{"formula": "amorphous InGaZnO4 (cooled at 270 K/ps)", "case": "O atom (bonded to 1 In and 3 Zn; 3.61 Å from the defect) at interstitial H (charge -1; as a hydroxyl; nearest metals In at 2.5 Å, In at 2.5 Å, In at 2.8 Å, Zn at 2.8 Å and In at 3.0 Å)", "xc": "LAK on r²SCAN geometries", "remark": "such values missed their lab check; a learned potential made the glass; metals trap two of the electrons, and in HSE06 such forms are almost never as stable as charge +1", "C_Q(¹⁷O) [MHz]": 1.36}